Calculated properties

Sc₂MnTiO₆ [R3] by HSE06 => net magnetic moment 0.50 μB per atom
MgAu₂Ga [Fm-3m] by TM => formation energy -0.34 eV per atom
Co₂AuCuSn₄ [P-3m1] by PET-OMat-S (machine-learned potential) (remark: without LO-TO splitting) => highest zone-center phonon frequency 228 cm⁻¹
MoTi₂SnS₈ [P3m1] by r2SCAN+rVV10 => density 3.893 g/cm³, mean distance to the nearest neighbour 2.455 Å, lattice constant a 3.440 Å, lattice constant c 23.60 Å, mean distance from the Mo site to its 6 nearest neighbours 2.454 Å
L12 Pt3Ga [Pm-3m], +6.75% shear strain between [110] and [001] by HSE06 => calculated band gap 0.00 eV
CrNiF₆ [R-3] by HSE06 => calculated smallest direct gap 2.781 eV, largest spin moment on one atom 1.817 μB
Fe₄CoPd₂Ni [I4/mmm], (001) plane strained biaxially by +1.2% by SevenNet-l3i5 (machine-learned potential) => energy relative to the unstrained cell 2.084 meV/atom, mean in-plane stress, positive in tension 2.112 GPa
PdCo₆ [C2/m] by PBEsol => density of states within about 0.2 eV of the Fermi level 0.976 states/eV per atom, spin polarisation near the Fermi level -70.27 %, largest spin moment on one atom 1.669 μB
Ba2PtNiSe6 [Fm-3m] by PBEsol+SOC => density of states within about 0.2 eV of the Fermi level 0.879 states/eV per atom
Cd₂Hg₅S₄Se₃ [R3m] by LDA (remark: doubtful: it includes the strain energy of another functional's geometry) => formation energy -0.37 eV per atom
CoPt₇ [Fm-3m] by PBEsol => transverse speed of sound in a polycrystal 2.107 km/s, elastic Debye temperature 288.9 K
MnNi₇ [Fm-3m], at 8 GPa by PBEsol+DMFT => largest lasting moment of a d shell in the paramagnet 3.437 μB, largest instantaneous moment of a d shell 3.614 μB
ZnGa₄As₄S [R3m] by r²SCAN => hole mass (harmonic mean over directions) 0.162 m_e
GeO (germanium monoxide) [Pnma] by sX-LDA => calculated band gap 1.48 eV
C₄O₂Te₄ [P2₁/c] by rVV10 => calculated smallest direct gap 1.382 eV
CH₃F [P2₁/c], at 2 GPa by TASK (remark: doubtful: the cells may differ in a second way, such as a distortion that only some of them made, so their differences needn't come from the stated change) => mean electron effective mass 1.23 electron masses
PdAu₄ [Immm] by r²SCAN => density of states within about 0.2 eV of the Fermi level 0.321 states/eV per atom
FePd₂Ni [P2/m], at 12 GPa by vdW-DF-C09 => density of states within about 0.2 eV of the Fermi level 0.941 states/eV per atom, mean Fermi velocity 3.075 10⁵ m/s, spin polarisation near the Fermi level -69.63 %, largest spin moment on one atom 2.918 μB
V₃Mn₄Si [Pmmm] by MACE-MPA-0 (machine-learned potential) => formation energy -0.39 eV per atom
In₂Al₂BP₅ [Cm] by SCAN+rVV10 => hole mass (harmonic mean over directions) 0.270 m_e
Zr₄PtGa [I422] by PET-OMAD-S (machine-learned potential) (remark: without LO-TO splitting) => highest zone-center phonon frequency 232 cm⁻¹
Cd₃Zn₅S₆Te₂ [P3m1], (0001) plane strained biaxially by -1.6% by HSE06 => calculated smallest direct gap 1.055 eV, energy relative to the unstrained cell 4.398 meV/atom, mean in-plane stress, positive in tension -1.854 GPa
Sc2HfZr3Zn6 [I4mm], +1% biaxial strain in the (001) plane by PBEsol => density of states within about 0.4 eV of the Fermi level 0.728 states/eV per atom, energy relative to the unstrained cell 0.759 meV/atom, mean in-plane stress, positive in tension 0.678 GPa
MoW₃NiSi₇ [Pmm2] by PBEsol => density of states within about 0.4 eV of the Fermi level 0.537 states/eV per atom
ZnCdHg4Se2Te4 [C2] by HSE06 => formation energy -0.33 eV per atom
PdAuSb2 [P-3m1] by r²SCAN => lattice constant a 4.286 Å, lattice constant c 5.582 Å, density 10.23 g/cm³, mean distance to the nearest neighbour 2.775 Å, shortest distance from Sb to its first shell of neighbours 2.769 Å, longest distance from Sb to its first shell of neighbours 2.918 Å
Fe₆TlSn [P4/mmm], spin-unpolarized by PBEsol => density of states within about 0.2 eV of the Fermi level 2.270 states/eV per atom, energy relative to the ferromagnetic start 347.8 meV per Fe atom
Mg₄CoPd₂Ag [R-3m] by PBEsol (remark: not the ground state) => formation energy -0.32 eV per atom
LaTaN₂O [Fmmm] by r²SCAN => volume 13.2 Å³ per atom
Ti₃Mo₅ [Cmmm] by MACE-MPA-0 (machine-learned potential) => volume 15.8 Å³ per atom
rocksalt indium nitride by PET-OMat-S (machine-learned potential) => shear modulus (Hill average) 90.62 GPa, Young's modulus (Hill average) 226.4 GPa, Poisson's ratio (Hill average) 0.249, longitudinal speed of sound in a polycrystal 5.762 km/s, transverse speed of sound in a polycrystal 3.331 km/s, elastic Debye temperature 467.0 K [measured: InN (P63mc): Debye temperature = 660 K (calorimetric, fit over narrow temperature range, heat capacity Debye fit)]
Ga₅AlN₃P₃ [P3m1] by PBEsol+D3 => calculated band gap 0.00 eV